Formula; Symmetry; Method; Effective mass of electrons [m_0]
SnPbCaSrO6; Cm; GGA-PBE; 0.41